DFT results

SiBr4 on a Si(100)-(2×1) slab whose dimer atoms each carry one Cl, molecular adsorbate, areal density 0.85 nm⁻²; RPBE-D3//r²SCAN+rVV10 (remark: not checked against measurements); adsorption energy (negative if bound): -0.31 eV
GaEt3 adsorbed on α-cristobalite SiO2(101) with 2.4 OSiMe3 and 2.4 OH per nm², molecular adsorbate, areal density 0.61 nm⁻²; HSE06-D3//r²SCAN+rVV10 (remark: not checked against measurements; distant slab atoms move, so it may depend on the cell's size; one of several forms of this termination); adsorption energy (negative if bound): -0.68 eV
pyridine adsorbed on bare monoclinic HfO2(001), coverage 0.95 per nm², intact; RPBE-D3//r²SCAN+rVV10 (remark: the surface is metastable, as it has a lower form; a bond of the surface opens); adsorption energy (negative if bound): -1.71 eV
H2O adsorbed on bare α-Al2O3(0001), coverage 0.73 per nm², intact; RPA@PBEsol//r²SCAN+rVV10; adsorption energy (negative if bound): -1.28 eV